When Ni on Ga's site at the Ga core of the 90° Shockley partial in gallium(III) arsenide (GaAs) [F-43m] (Burgers vector 1/6⟨112⟩, line along ⟨110⟩, glide plane (111), core structure: glide set, with the double-period reconstruction, one defect per 16.0 Å of line) is calculated with HSE06 on r²SCAN geometries (remark: not checked against measurements), the equilibrium charge state q at the dislocation core for EF = E_VBM + Eg/2 is 0.00 e, the lowest-formation-energy charge state in the bulk crystal, EF at midgap is -1 e, the core-site defect level (+2/0) above bulk Ev is 0.59 eV, the bulk defect level (0/-1) above Ev is 0.11 eV and the bulk defect level (-1/-2) above Ev is 1.26 eV.

We ran scalar-relativistic r²SCAN on a pair of neutral Lu and Re atoms in vacuum (lowest electronic state found, the interaction energy over the bare nuclei's repulsion) (remark: not checked against measurements) and found that its Coulomb screening function at an internuclear distance of 0.4 Å is 0.0528, its Coulomb screening function at an internuclear distance of 0.45 Å is 0.0414, its Coulomb screening function at an internuclear distance of 0.5 Å is 0.0324, its Coulomb screening function at an internuclear distance of 0.6 Å is 0.0197, its Coulomb screening function at an internuclear distance of 0.7 Å is 0.0123 and its Coulomb screening function at an internuclear distance of 0.8 Å is 0.00789.

When aluminum on the boron site in h-boron nitride (net spin 0 μB at charge 0 and 1 μB at charge -1) is calculated with DD-r²SCAN (remark: one charge is never the lowest (negative U); one vibration describes it poorly; such values missed their lab check), the SHR in charge state 0, from the geometry of charge state -1 is 71, the effective phonon energy ħΩ in charge state 0, along the 0/-1 configuration coordinate is 28 meV, the effective phonon energy ħΩ in charge state -1, along the 0/-1 configuration coordinate is 26 meV and the FWHM at 0 K of the luminescence from hole capture by a centre of charge -1 is 0.56 eV.

We ran rev-vdW-DF2 on the band of the antisymmetric C-H stretch of CH3 bonded to C (4 modes per cell) at the reacting site after the step ZnEt* → Zn* + Et* (earlier: ZnEt2 dissociates at its bond to Et) on pristine Ru(0001) (1.0 nm² cell) (remark: such values missed their lab check in r2SCAN+rVV10; the product may have lower forms) and found that its harmonic vibrational frequency (intensity-weighted average) is 2979 1/cm.

When atomic H adsorbed on Rh(211) precovered with 5.6 O per nm² (1.07 nm² cell) is calculated with RPBE//rev-vdW-DF2 (remark: the same calculation in rev-vdW-DF2 missed its lab check on clean surfaces; the search may have missed a lower arrangement of the layer), the energy of formation from H2(g) is -0.26 eV and the change in adsorbate binding energy from the clean surface (positive = weakened, negative = strengthened) is 0.17 eV.

We ran B2GP-PLYP-D3(BJ)//ωB97X-D3(BJ) on the gas-phase dissociative ionization e⁻ + MgPhCl → MgCl + Ph⁺ + 2 e⁻ (remark: not checked against measurements) and found that its minimum energy thermochemically required for the reaction at 0 K is 11.27 eV.

We ran PBEsol on r²SCAN geometries on Be migration by the interstitial mechanism in WN [Pm-3m] (remark: not checked against measurements) and found that its migration barrier in all three dimensions is 6.00 eV and its highest saddle-point energy along the Be diffusion path relative to bulk Be is 5.00 eV.

When Ni(iPr-amd)2 adsorbed on Al/Ni-terminated NiAl(110) precovered with 4.9 C2H5 per nm² (1.64 nm² cell, iPr-amd: N,N'-diisopropylacetamidinate) is calculated with RPBE//rev-vdW-DF2 (remark: the same calculation in rev-vdW-DF2 missed its lab check on clean surfaces; it binds differently on the clean surface), the change in adsorbate binding energy from the clean surface (positive = weakened, negative = strengthened) is -0.33 eV.

When Gd on Hf's site in HfZrO4 [P21] (an ordered alloy) is calculated with r2SCAN meta-GGA, the Bader charge on Gd for defect charge state q = +1 is 2.19 e and the Bader charge on Gd for defect charge state q = -1 is 2.20 e.

We ran LDA on r²SCAN+rVV10 geometries on a shorted capacitor of polar (Pca21) HfO2 (001) between Nb-ended NbN(111) electrodes (8 cation planes thick, rock-salt NbN strained to fit the film, abrupt single-domain model, polarization counted from cubic fluorite) (remark: not checked against measurements) and found that its out-of-plane electric field in the film (negative when opposite to the polarization) is 4.7 MV/cm.

When an H interstitial near the Al2SiO5/GaN(0001) interface (5.1 Å into the GaN from interface 2, the N face, (000-1), of GaN against Al2SiO5, bonded to 1 N at charge +1, bonded to 3 Ga at charge -1, Fermi level at the VBM of GaN, against H2 molecules) is calculated with HISS (remark: one site in one model; not checked against measurements), the defect formation energy in charge state +1 is -1.99 eV, the defect formation energy in charge state 0 is 3.14 eV and the defect formation energy in charge state -1 is 5.51 eV.

We ran LAK on r²SCAN geometries on a Zn atom (bonded to 4 O; 2.15 Å from the defect) at an O vacancy (charge +2; the missing O was bonded to 2 In and 2 Zn; nearest metals Zn at 2.2 Å, Zn at 2.7 Å, In at 2.8 Å, In at 3.0 Å and Zn at 3.1 Å) in non-crystalline In-Zn oxide of metal composition In:Zn = 1:2 (remark: such values missed their lab check; a learned potential made the glass) and found that its nuclear quadrupole coupling constant C_Q of ⁶⁷Zn is 35.6 MHz.

We ran RPBE//r²SCAN+rVV10 on the reaction N2H4(g) + Cl* → N2H3* + HCl(g) (exchange with a surface group; the molecule's H atom bonds to the surface group's Cl atom, and the rest of the molecule stays on the surface) at a surface Ga atom on otherwise adsorbate-free GaN(10-10) surface (a neighbouring N bears H, 1.32 nm² cell) (remark: not checked against measurements; a lower path may exist; the products lie above the transition state; the saddle covers only part of the step; the saddle may be that of another motion) and found that its transition-state energy relative to the adsorbed state is 1.56 eV, its apparent barrier referenced to separated reactants is 0.17 eV and its overall kinetic barrier for reaction and desorption (largest cumulative climb between any state and a later one) is 2.09 eV.

When a bilayer of PtSSe (Se-Pt-S from the bottom) on HfS2 in AbC AbC stacking (sites lettered from the bottom, anions in capitals, strained to a common lattice) is calculated with rev-vdW-DF2 (remark: not checked against measurements), the change in electrostatic potential from the bottom vacuum to the top vacuum is -718.3 mV, the interlayer shear mode frequency in the rigid-layer approximation is 17.2 1/cm and the layer-breathing mode (LBM) frequency for rigid layers is 28.9 1/cm.

We ran r²SCAN+rVV10 on the band of the Si-O stretch of OH bonded to Hf and Si (one mode per cell) at the reacting site before the step O-HfCl3* + H → O-HfCl2* + HCl (earlier: HfCl4 binds at O-H and loses Cl as HCl) on α-cristobalite SiO2(101) with a single-silanol density of 4.9 nm⁻² (1.6 nm² cell) (remark: not checked against measurements; less sure, as it couples to atoms that were held) and found that its absolute IR intensity A per cell (E-field perpendicular to the surface) is 37 km/mol.

We ran DD-PBE0 on HSE06 geometries on a vacancy–titanium defect pair (V_Ga–Ti_Ga) in monoclinic gallium(III) oxide (charge +1, spin 1/2, on the Ga site with 4 O at a mean 1.84 Å and the Ga site with 4 O at a mean 1.84 Å, about C2 symmetry, nucleus: O with 4 Ga at 1.88 to 2.09 Å, 2.79 Å from the atom with the most spin, mean of 2 alike) (remark: the ground state is unsure; may be spin-contaminated) and found that its isotropic hyperfine interaction with the oxygen-17 nucleus is -3.03 MHz, its ¹⁷O dipolar hyperfine coupling T (A∥ = a_iso + 2T) is -3.70 MHz, its quadrupolar coupling constant χ of oxygen-17 is -2.32 MHz and its Voronoi atomic spin population ρ is 0.018 electrons.

When an O atom (bonded to 1 In and 2 Ga; 3.21 Å from the defect) at an O vacancy with one H 3.0 Å away (charge -1; as H on metal; the missing O was bonded to 2 Ga and 1 Zn; the metals nearest to the vacant site are Zn at 1.8 Å, In at 2.0 Å, In at 2.5 Å, Ga at 3.3 Å and Ga at 3.5 Å) in amorphous In-Ga-Zn oxide (In:Ga:Zn = 2:3:1) is calculated with r2SCAN meta-GGA (remark: not checked against measurements; a learned potential made the glass; metals trap two of the electrons, and in HSE06 such forms are almost never as stable as charge +1; includes a lasting rearrangement of the glass; without the cell's charged background, about 0.2 eV higher per unit of positive charge; with the core hole its sign may differ), the initial-state ΔBE(O 1s) vs. the O mean in the defect-free film is 0.22 eV and the defect-induced initial-state shift in the O 1s binding energy of the same atom is 0.16 eV.

We ran TASK on r²SCAN geometries on substitutionally Al-doped MgZnO2 (Pmc21), Al_Zn on 3.12% of the Zn sites, 6.6×10²⁰ cm⁻³ (ordered alloy, periodic array of neutral dopants, at the undoped r2SCAN lattice, no spin-orbit coupling) (remark: not checked against measurements) and found that its height of the Fermi level above the conduction band bottom in the undoped crystal with the same free-electron density and a uniform neutralising background is 0.691 eV.

When hydrolysis of the Si–O bond in the SiO2 cluster model SiF3-OSi(OH)3 by H2O in aqueous solution (no further explicit waters, etchant at 1 mol/L, associative path) is calculated with ωB97M-V/C-PCM//B3LYP-D4 (remark: this method missed its lab check), the ΔGRC relative to isolated reactants (T = 25 °C) is 3.6 kJ/mol, the G(TS1) − G(separated reactants) for Si–O formation at 25 °C is 20.7 kJ/mol, the relative Gibbs energy of intermediate 1 (adduct, 25 °C, separated reactants = 0) is 18.8 kJ/mol, the ΔG(separated reactants → TS2) at 25 °C (H transfer) is 116.7 kJ/mol, the ΔG of the second intermediate vs. separated reactants (adduct, 25 °C) is 38.8 kJ/mol and the Gibbs free energy of TS3 (Si-O bond cleavage) relative to the separated reactants at 25 °C is 39.6 kJ/mol.

When the gas-phase dissociative ionization e⁻ + WO(NMe2)2 → WO(NMe2) + NMe2⁺ (rearranged) + 2 e⁻ is calculated with PBE0-D3(BJ)//ωB97X-D3(BJ) (remark: not checked against measurements), the minimum energy thermochemically required for the reaction at 0 K is 9.88 eV.

We ran r2SCAN meta-GGA on an O atom (bonded to 4 Zn; 3.35 Å from the defect) at interstitial H (charge +1; as a hydroxyl; nearest metals Ga at 2.4 Å, Ga at 2.5 Å, Zn at 2.6 Å, Zn at 2.7 Å and Ga at 2.9 Å) in amorphous multicomponent oxide with In, Ga and Zn cations in a mole ratio of 1:3:6 (remark: such values missed their lab check; a learned potential made the glass) and found that its C_Q(¹⁷O) is 1.62 MHz and its electric field gradient asymmetry parameter is 0.89.

When individual Re atom on a free-standing 1H-WSe2 membrane with a defect cut from its upper face by removing one W and three Se atoms bonded to it is calculated with RPBE on r²SCAN+rVV10 geometries (remark: the same calculation in r2SCAN+rVV10 missed its lab check), the −ΔE_ads at the most stable site, relative to the free atom is 7.26 eV and the energy relative to an adatom on the pristine sheet at its deepest site is -7.19 eV.

We ran HISS on F on N's site with added H near the interface of Si3N4 on the polar faces of GaN (1.2 Å into the GaN from interface 1, the Ga face, (0001), of GaN against Si3N4) (remark: one site in one model; not checked against measurements) and found that its E_bind of H (isolated-atom reference, positive = stable against loss of the atom), same charge +1 with and without the atom is 2.84 eV and its H binding energy relative to the gas-phase atom (positive when bound, electron chemical potential at the GaN CBM) is 1.55 eV.

We ran RPBE//rev-vdW-DF2 on H2* + Cl* → HCl* + H* on Ir(111) predosed to 7.8 Cl per nm² (1.03 nm² cell) (remark: the layer rearranges into a higher form than its reference, and a lower one may exist; the search may have missed a lower arrangement of the layer; it binds differently on the clean surface; the clean surface's value is doubtful) and found that its change in apparent activation energy relative to the clean surface, both measured from the gas phase is 1.19 eV.